Calculated properties

According to BEEF-vdW on rev-vdW-DF2 geometries, an ordered monolayer of the sulfonic acid C8H18O3S (R-SO3H → RSO3* + ½ H2, R = octyl) on bare Ni(111) substrate (Γ = 3.85 molecules nm⁻², 1/cell) (remark: not checked against measurements; uncertain by about 0.2 μB) has a change in the ferromagnetic slab's spin moment on coating of 0.2 μB per molecule.